DFT results

We ran PBEsol on cleavage through a sheet of As on Co sites in the (0001) plane of Co [P63/mmc] (4.78 As per nm² or 1 per 4 primitive cells of the plane, neutral cell, cut between atomic planes 1.98 Å apart) (remark: not checked against measurements) and found that its change in the work of rigid separation from the pure host value, per arsenic atom is -1.36 eV, its theoretical cohesive strength for rigid-block separation is 30.2 GPa and its relative change in maximum cleavage stress compared with the pristine crystal is -16.8 %.